Computed values

Crystal  Symmetry  Case  Theory  Remark  Energy of formation [eV]
Au₃Ba₂Ga₄In  P4̄m2, No. 115  neutral gallium-on-gold antisite defect (5-fold site), 30-atom supercell, elemental reference states  MACE-MPA-0 (machine-learned potential)  -  0.36
Hf5IrNi2  Fmmm  neutral Ni-on-Hf antisite (15-fold site), 32-atom cell, from the pure elements  r²SCAN  -  0.88
Hf3TiO8  P-43m  neutral Hf interstitial, 24-atom cell, from the pure elements  r²SCAN  doubtful: two programs disagree under PBEsol  3.76
MgPdPtTi  F4̄3m, No. 216  neutral platinum-on-magnesium antisite defect, 32-atom supercell, elemental reference states  GGA-PBEsol  -  0.28
Pb4S3Se  Cmmm  neutral S-on-Pb antisite (next to 4 S and 2 Se), 32-atom cell, from the pure elements  r²SCAN  -  2.81
AlRu₂Ti  P4/mmm, No. 123  neutral ruthenium vacancy, 32-atom supercell, elemental reference states  GGA-PBEsol  -  2.37
Al₆Au₃Co  P3m1, No. 156  neutral gold vacancy (next to 8 Al and 3 Au), 40-atom supercell, elemental reference states  GGA-PBEsol  doubtful  1.30
Cl₂Cu₄La₅O₄P₄  I4/mmm, No. 139  neutral phosphorus-on-chlorine antisite defect, 38-atom supercell, elemental reference states  GGA-PBEsol  doubtful: a missing or small moment may come from starting with too little spin, or none  5.57
BrCs₅H₄  C2/m, No. 12  neutral hydrogen vacancy (site 1 of 2), 30-atom supercell, elemental reference states  PBEsol+D3(BJ)  doubtful: it includes the strain energy of another functional's geometry  1.39
Pt₃W  Pmmn, No. 59  neutral tungsten-on-platinum antisite defect (site 2 of 2), 32-atom cell, W-rich growth conditions  PET-OMat-S (machine-learned potential)  -  0.15
Cu₆PdPt  P4/mmm, No. 123  neutral copper vacancy (next to 8 Cu, 2 Pd and 2 Pt), 32-atom supercell, elemental reference states  r2SCAN+SOC  doubtful: it includes the strain energy of another functional's geometry  1.31
AgAuIn₄  P4/mmm, No. 123  neutral gold-on-indium antisite defect, 24-atom supercell, elemental reference states  r²SCAN  doubtful  0.37
Hf2TiSnS8  P3m1  neutral H interstitial, 36-atom cell, from the pure elements  r2SCAN+D3(BJ)  -  0.94
Fe2Pt5Pd5  C2/m  neutral Pd vacancy (next to 2 Fe, 4 Pd and 6 Pt), 36-atom cell, from the pure elements  PET-OMat-S (machine-learned potential)  -  1.16
ScZrTi2P2  I4mm  neutral Ti interstitial, 30-atom cell, from the pure elements  r2SCAN+D3(BJ)  -  5.64
Y3Pd4Ga4  C2/m  neutral Pd vacancy (6-fold site), 33-atom cell, from the pure elements  r²SCAN  -  2.09